{"formula": "tetragonal Cu2PSe4", "sg": "I-42m, #121", "xc": "MS1", "remark": "doubtful: it includes the strain energy of another functional's geometry", "formation energy [eV atom⁻¹]": -0.1}
{"formula": "monoclinic Co2SbAsS2", "sg": "P2_1, #4", "xc": "r²SCAN", "calculated lowest direct bandgap [eV]": 0.961}
{"formula": "CaAuZn2Si", "sg": "I4mm", "case": "-1.2% uniaxial strain along [100]", "xc": "r²SCAN+SOC", "density of states N(E) averaged over approximately EF ± 0.2 eV [states/eV per atom]": 0.296, "E_strained − E_unstrained [meV per atom]": 1.055, "uniaxial stress (tension positive) [GPa]": -1.465}
{"formula": "tetragonal Sc3Co2Ni", "sg": "P4/mmm, #123", "xc": "DFT-LDA", "magnetization M [μB/atom]": 0.1}
{"formula": "cubic ZrRu2In", "sg": "Fm-3m, #225", "xc": "rSCAN", "density of states N(E) averaged over approximately EF ± 0.2 eV [states/eV per atom]": 0.996, "mean Fermi velocity ⟨vF⟩ [10⁵ m/s]": 3.096}
{"formula": "tetragonal Sr10MgCd", "sg": "I4/mmm, #139", "case": "on the lattice of Ca10MgCd", "xc": "GGA-PBEsol", "⟨dNN⟩ [Å]": 3.578, "d_avg (Sr site to first-shell neighbours) [Å]": 3.793}
{"formula": "tetragonal Mg5S2Te3", "sg": "I-4m2, #119", "case": "+1.8% shear strain between [110] and [001]", "xc": "GGA-PBEsol", "static k value": 8}
{"formula": "InGaAlP3", "sg": "P3m1", "case": "+1% biaxial strain in the (0001) plane", "xc": "GGA-PBEsol", "remark": "without LO-TO splitting", "highest Γ-point phonon frequency [cm^-1]": 432}
{"formula": "cubic MgHfPdIn", "sg": "F-43m, #216", "xc": "HSE", "lowest optical phonon frequency at Γ (imaginary shown as negative) [cm^-1]": 61.50}
{"formula": "LaCuIrP2", "sg": "I-4m2", "xc": "HSE", "density of states N(E) averaged over approximately EF ± 0.2 eV [states/eV per atom]": 0.267, "Hill shear modulus [GPa]": 72.92, "aggregate Young's modulus Y (VRH) [GPa]": 185.6, "elastic tensor component C11 [GPa]": 231.6, "elastic tensor component C12 [GPa]": 81.33, "elastic tensor component C13 [GPa]": 99.50}
{"formula": "tetragonal LaCuP", "sg": "I4_1md, #109", "xc": "r²SCAN", "room-temperature resistivity [uOhm cm]": 85}
{"formula": "Ga3AlAs4", "sg": "Cm", "case": "on the lattice of Ga3AlP4", "xc": "HSE", "calculated band gap Eg [eV]": 0.7, "measured": "Ga0.75Al0.25As (alloy, F-43m): band gap = 1.81 eV (film, 300 K, direct, reflectivity)"}